DFT results

MgCu2SnTe4 (space group P-42m) by PET-OMat-S (machine-learned potential) -> ΔHf -0.32 eV per atom
InSiS3 (space group P-31m) by r2SCAN+D4 (remark: without LO-TO splitting) -> top zone-centre optical mode 590 cm-1
VRh (space group Pm3̄m) by BLYP -> magnetization M 0.89 μB/atom
Au₂ZnSiSe₂Te₂ (space group C2) by PBEsol+D3 (remark: doubtful) -> harmonic mean of the directional hole effective masses 0.683 mₑ